α-cristobalite SiO2(101) with 4.9 Q³ silanols/nm², C atom (in C8H8O2Ru; bonded to H, 2 C and Ru; one of 4 alike) of the adsorbed product of the step Ru(chd)(CO)3 → Ru(chd)(CO)2* + CO (chd = 1,3-cyclohexadiene), adsorption density 0.61 nm⁻² / r²SCAN on r²SCAN+rVV10 geometries (remark: the product may have lower forms) / Bader atomic charge q(C) in the electronic ground state: -0.05 e / Bader charge on core-ionised C, counting the hole's positive charge: -1.08 e / Bader electrons gained by the adsorbate upon core-hole creation (overestimates the charge transfer): 0.10 / initial-state C 1s CLS range over like atoms (max − min): 0.58 eV
ruthenium (0001) bearing a complete H adlayer in the fcc positions, C atom (bonded to 3 H and N; one of 2 alike) of intact adsorbed 1,3-dimethylimidazol-2-ylidene, adsorption density 0.99 nm⁻² / r²SCAN on r²SCAN+rVV10 geometries (remark: at best metastable, as a reacted form is lower; the hole is probably overscreened in this small cell) / Bader charge on core-ionised C, counting the hole's positive charge: -0.74 e / Bader electrons gained by the adsorbate upon core-hole creation (overestimates the charge transfer): 0.42